Simulation summary

When the reaction GeH2(g) → GeH2* (addition to dangling bonds; the Ge atom bridges the two sites) at two neighbouring rebonded atoms at a step's foot (bare Si and bare Si) on otherwise H-saturated Si(001)(2×1) containing rebonded SB steps (4.73 nm² surface cell) is calculated with r2SCAN+rVV10 (remark: its electronic state is in doubt; one of the step's bonds has already formed), the ZPE shift of the initial-state adsorption energy (before reaction) is 0.10 eV.

When the reaction O-Si(OEt)3* + H2O → O-Si(OH)(OEt)2* + EtOH (co-reactant's ligand exchange; following O-H* + Si(OEt)4 → O-Si(OEt)3* + EtOH; the grafted Si is bonded to one O of the surface) on hydroxylated (101) surface of α-cristobalite SiO2, 4.9 OH nm⁻², all single silanols (1.63 nm² surface cell) is calculated with r2SCAN+rVV10, the ZPE shift of the initial-state adsorption energy (before reaction) is 0.11 eV and the zero-point energy correction to the reaction energy from the separated reactants to the separated products is 0.05 eV.

We ran r2SCAN+rVV10 on the reaction N2(g) → N2* (addition to dangling bonds; one N atom bonds to each site) at two neighbouring top atoms (bare C and bare C) on 4H-polytype SiC(000-1) otherwise covered by H (0.98 nm² surface cell) and found that its ZPE shift of the initial-state adsorption energy (before reaction) is 0.01 eV and its zero-point energy correction to the reaction energy from the separated reactants to the product is 0.09 eV.

When the etch step Cl2(g) → Cl (held as an anion, near the surface but with no covalent bond to it) + Cl (on the site's own Ge and its neighbour Ge), with the surface's Ge-Ge parted (the first reaction of Cl2 near the Ge-Ge back bond of (*Ge)2(*GeCl)GeCl) on Ge(100)(2×1)-Cl, one Cl atop each dimer atom (1.28 nm² surface cell) is calculated with r2SCAN+rVV10, the zero-point energy change upon adsorption prior to reaction is 0.01 eV and the zero-point energy correction to the reaction energy, from separated reactants to product is 0.02 eV.

When the etch step *TiBr + HBr(g) → *TiBr-Br + H (on 1 O) (HBr splitting its H-Br bond; once the site has reacted with 1 HBr) on clean TiO2(110) (rutile) (1.15 nm² surface cell) is calculated with r2SCAN+rVV10 (remark: sensitive to the slab's thickness), the zero-point energy change upon adsorption prior to reaction is 0.06 eV.

We ran r2SCAN+rVV10 on the reaction (O)2AlCl* + H2O → (O)2Al(OH)* + HCl (co-reactant's ligand exchange; following O-H* + AlCl3 → O-AlCl2* + HCl and then O-H* + O-AlCl2* → (O)2AlCl* + HCl; the grafted Al is bonded to two O and one OH of the surface) on hydroxylated (0001) surface of α-Al2O3 with a bridging OH density of 15.3 nm⁻² (1.37 nm² surface cell) and found that its ZPE shift of the initial-state adsorption energy (before reaction) is 0.10 eV and its zero-point energy correction to the reaction energy from the separated reactants to the separated products is -0.07 eV.

We ran r2SCAN+rVV10 on the etch step CCl4(g) → CCl3 (near the surface, with no covalent bond to it) + Cl (on 1 Hf), where the CCl3 is held as a cation (CCl4 breaking its C-Cl bond) on bare monoclinic HfO2(-111) (1.31 nm² cell) and found that its zero-point energy change upon adsorption prior to reaction is 0.03 eV and its zero-point energy correction to the reaction energy, from separated reactants to product is 0.03 eV.

When the etch step *Ti + *NH2 + HCl(g) → *Ti-Cl + NH3(g) (HCl turning NH2 into NH3; once the site has reacted with 2 HCl) on bare TiN(100) surface (1.16 nm² surface cell) is calculated with r2SCAN+rVV10 (remark: its electronic state is in doubt), the zero-point energy change upon adsorption prior to reaction is -0.03 eV.

When the reaction SnCl2(g) → SnCl2* (addition to dangling bonds; the Sn atom bridges the two sites) at the two atoms of one dimer (bare Ge and bare Ge) on otherwise H-covered Si(001)-2×1 (2.36 nm² cell) is calculated with r2SCAN+rVV10 (remark: one of the step's bonds has already formed), the ZPE(adsorbed pre-reaction complex) − ZPE(separated reactants) is 0.02 eV.

We ran r2SCAN+rVV10 on the etch step F2(g) → F (on a further H) + F (on a further N), with the surface's N-H parted, which frees HF (the first reaction of F2 near the Si-N back bond of (*N)3SiF) on amorphous Si3N4 with 4.3 F and 4.3 NH per nm² (at a site with one N that starts bonded to Si at 1.74, Si at 1.77 and Si at 1.79 Å, 1.16 nm² cell) (remark: one patch of a glass that a learned potential made; one site of one small amorphous model; the surface is metastable, as it has a lower form) and found that its zero-point energy term in the adsorption energy of the pre-reaction complex is 0.01 eV.

When the etch step *AlF + HF(g) → *AlF-F + H (on 1 N) (HF splitting its H-F bond) on AlN(0001), with three F for every four top Al atoms (N–Al = 1.91/1.91/1.91/1.91 Å for one N of the site before the step, 1.00 nm² supercell) is calculated with r2SCAN+rVV10 (remark: the polar slab has an unscreened field), the zero-point energy term in the adsorption energy of the pre-reaction complex is 0.07 eV and the ZPE correction to the reaction energy (separated reactants → product) is 0.12 eV.

We ran r2SCAN+rVV10 on the reaction SiH4(g) + H* → SiH3* + H2(g) (exchange with a surface group; the molecule's Si atom gives one of its own H atoms to the leaving group, and takes the surface's) at a surface N adatom on H-terminated GaN(0001)-(2×2) with N adatoms (1.05 nm² surface cell) and found that its ZPE shift of the initial-state adsorption energy (before reaction) is 0.02 eV and its zero-point energy correction to the reaction energy from the separated reactants to the separated products is -0.16 eV.

We ran r2SCAN+rVV10 on the reaction O-H* + Hf(NEtMe)4 → O-Hf(NEtMe)3* + HNEtMe (first ligand exchange) on hydroxylated monoclinic ZrO2(001), with 7.5 bridging OH per nm² (1.07 nm² supercell) and found that its ZPE(adsorbed pre-reaction complex) − ZPE(separated reactants) is 0.01 eV and its zero-point energy correction to the reaction energy (separated reactants to separated products) is 0.03 eV.

When the reaction WF6 → WF5* + F* (dissociative adsorption) on Ru(0001) with an ordered (2×2) adlayer of hcp-site O at θ = 1/4 (1.01 nm² surface cell) is calculated with r2SCAN+rVV10, the ZPE shift of the initial-state adsorption energy (before reaction) is 0.03 eV and the zero-point energy correction to the reaction energy from the separated reactants to the product is 0.00 eV.

We ran r2SCAN+rVV10 on the ligand transfer F* + Al(CH3)3 → CH3* + AlF(CH3)2, which hands CH3 to a top Zn atom (originally bonded to 4 F and 1 O) on (10-10) surface of fluorinated wurtzite-type ZnO, 11.9 F atoms/nm² (1.34 nm² surface cell) (remark: the surface is metastable, as it has a lower form) and found that its zero-point energy change upon adsorption prior to reaction is 0.07 eV and its zero-point energy correction to the reaction energy, from separated reactants to separated products is 0.03 eV.

When the reaction GeH4(g) → GeH3* + H* (dissociative adsorption; GeH3 goes to the Ge atom and H to the Si atom) at the two atoms of one dimer (bare Si and bare Ge) on bare Si0.75Ge0.25(001)-2×1 surface, epitaxially strained to silicon (−1.0%) (2.36 nm² surface cell) is calculated with r2SCAN+rVV10 (remark: one random arrangement of the alloy), the ZPE shift of the initial-state adsorption energy (before reaction) is 0.03 eV.